r2SCAN+U+rVV10 predicts that Mn2F7 (space group P-1) has an elastic shear modulus of 9.5 GPa, a tensile modulus of 25.1 GPa, a Poisson ratio (ν) of 0.32, a density ρ of 3.40 g/cm³, an inverse volume compressibility of 20.1 GPa and an A^U of 2.7. r²SCAN gives Al2CTe (space group I-42d) an elastic shear modulus of 59.5 GPa, a tensile modulus of 148 GPa, a Poisson ratio (ν) of 0.24, a density ρ of 4.31 g/cm³, an inverse volume compressibility of 96.0 GPa and an A^U of 0.82. r²SCAN gives HfCu6Al (space group Pmm2) an elastic shear modulus of 30.1 GPa, a tensile modulus of 84.7 GPa, a Poisson ratio (ν) of 0.41, a density ρ of 9.37 g/cm³, an inverse volume compressibility of 151 GPa and an A^U of 6.0. r²SCAN predicts that HfIr4Zn2Ga (space group P4/mmm) has an elastic shear modulus of 103 GPa, a tensile modulus of 269 GPa, a Poisson ratio (ν) of 0.31, a density ρ of 16.4 g/cm³, an inverse volume compressibility of 237 GPa and an A^U of 0.29.